DFT results

We ran DFT-r2SCAN on the (110) facet of monoclinic K2B12F12 [#15] (terminated by 2 F (out of 3 F) over half a layer of K, F (out of 3 F) and 2 B, from the bulk band edges) and found that its electron affinity χ is 3.4 eV.
When a small electron polaron in tetragonal LaVO4 is calculated with DFT-r2SCAN, the self-trapping energy EST is 0.42 eV, the trap level below the conduction band edge is 1.37 eV, the lattice distortion energy is 0.95 eV and the activation energy for hopping is 0.25 eV.
We ran r²SCAN with HSE06 band edges on the point defect Ar_i in tetragonal ZrO2 [#137] (remark: further charges may be stable) and found that its E(4+/2+) - E_VBM is 1.59 eV, its E_CBM - E(4+/2+) is 4.12 eV, its E(2+/0) - E_VBM is 2.11 eV, its E_CBM - E(2+/0) is 3.60 eV, its E(0/-) - E_VBM is 5.16 eV and its E_CBM - E(0/-) is 0.55 eV.
We ran r²SCAN with HSE06 band edges on the point defect K_Ba in triclinic Ba4TiN4 [#2] (2i site at (0.25, 0.73, 0.46)) and found that its E(0/-) - E_VBM is 0.02 eV and its E_CBM - E(0/-) is 1.65 eV.
We ran r²SCAN+rVV10 on the (001) facet of tetragonal HgZnTe2 [#122] (terminated by Hg (out of HgZn) over 2 Te, from the bulk band edges) and found that its ionization potential is 5.0 eV.
When the point defect v_Sb in rhombohedral SbI3 [#148] is calculated with r²SCAN+rVV10 with HSE06 band edges (remark: further charges may be stable), the ZPL (e⁻ capture at q = -2) is 1.80 eV, the Franck-Condon shift dFC for capture of an electron by a center of charge -2 is 0.76 eV, the mean energy of the phonons coupled to electron capture by a center of charge -2 is 14 meV, the Huang–Rhys factor S (lower bound, electron capture, q = -2) is 56.0, the classical barrier height Eb for radiationless electron capture at defect charge -2 is 0.35 eV and the free-to-bound emission peak (radiative electron capture, initial q = -2) is 1.04 eV.
We ran DFT-r2SCAN on the (01-12) facet of rhombohedral Sc4Ir2Cu [#166] (terminated by 2 Sc over 2 Ir) and found that its work function φ is 2.9 eV.
We ran DFT-r2SCAN on Ba at infinite dilution in fluorite-type AuAl2 (remark: it replaces Al; with a chemical potential of -0.63 eV for the replaced atom) and found that its enthalpy of solution from the pure element is 2.60 eV.
We ran DFT-HSE06 on the (10-17) facet of rhombohedral SrZrN2 [#166] (terminated by half a layer of Sr over N, from the bulk band edges) and found that its electron affinity χ is 1.5 eV.
We ran DFT-r2SCAN on the (10-11) facet of rhombohedral Mg2Rh3Sb2 [#160] (terminated by half a layer of Mg over Sb) and found that its work function φ is 3.8 eV.
When the point defect Ru_i in 2H-WS2 is calculated with DFT-HSE06, the ZPL (e⁻ capture at q = +1) is 1.04 eV, the Franck-Condon shift dFC for capture of an electron by a center of charge +1 is 0.13 eV, the mean energy of the phonons coupled to electron capture by a center of charge +1 is 38 meV, the Huang–Rhys factor S (lower bound, electron capture, q = +1) is 3.3, the classical barrier height Eb for radiationless electron capture at defect charge +1 is 1.65 eV and the free-to-bound emission peak (radiative electron capture, initial q = +1) is 0.91 eV.
When a self-trapped electron in RuSe2 [Pa-3] is calculated with DFT-r2SCAN (remark: no self-trapped carrier was found), the self-trapping energy EST is 0.00 eV.